| formula | symmetry | system | theory | result |
|---|---|---|---|---|
| SnSi4 | No. 141 | - | DFT-LDA | volume per atom 22.2 Å3/atom |
| RbPrSe2 | No. 166 | +2.4% biaxial strain in the (10-10) plane | HSE | largest local spin magnetic moment μ_spin 1.913 Bohr magnetons |
| In4Al2P5As | No. 156 | - | PBEsol+D3 | computed direct band gap 0.715 eV |
| Au2HgGeS4 | No. 121 | - | SCAN | E_form -0.10 eV atom⁻¹ |
| Cd2Pb4Se3S3 | No. 1 | - | PET-OMAD-S (machine-learned potential) | compression modulus 49 GPa |
| CO2 | No. 62 | - | DFT-LDA | lowest Γ-point phonon frequency excluding acoustic modes (imaginary reported as negative) 77.21 1/cm |
| Sr3PbCu2O6 | P-1 | P-1 order with 44% unlike pairs | r²SCAN | E_form -1.97 eV atom⁻¹ |
| CoIn3Ni4 | No. 123 | - | SCAN+rVV10 | mean density of states in a window of roughly ±0.2 eV centred on EF 0.609 states/eV per atom; spin polarization near EF -33.25 %; largest local spin magnetic moment μ_spin 2.020 Bohr magnetons |
| Fe2Rh5Pt | No. 139 | - | PET-OMat-S (machine-learned potential) | Hill shear modulus 105.4 GPa; Young's modulus (Voigt–Reuss–Hill average) 231.7 GPa; elastic tensor component C11 264.1 GPa; elastic tensor component C12 -28.37 GPa; elastic tensor component C13 52.47 GPa; elastic tensor component C33 185.8 GPa |
| Nb2MoAu2 | No. 139 | - | r²SCAN | computed E_gap 0.00 eV |
| SrLaF5 | No. 15 | - | r²SCAN | volume per atom 15.0 Å3/atom |
| Ag2ZnBr2I2 | No. 1 | - | r²SCAN+SOC | computed direct band gap 2.316 eV |
| CdI2-type HfSe2 | - | - | optPBE-vdW | volume per atom 26.3 Å3/atom |
| Sn3GeO8 | No. 71 | -2.4% biaxial strain in the (001) plane, other dimensions held | rigid-ion Morse (force field) | strain energy per atom 26.59 meV per atom; mean in-plane normal stress in the tension-positive convention -16.71 GPa |
| Sc2SbTe | No. 59 | - | GGA-PBEsol | lowest Γ-point phonon frequency excluding acoustic modes (imaginary reported as negative) 65.63 1/cm |
| Sn2ZnN | No. 194 | - | r²SCAN | volume per atom 17.9 Å3/atom |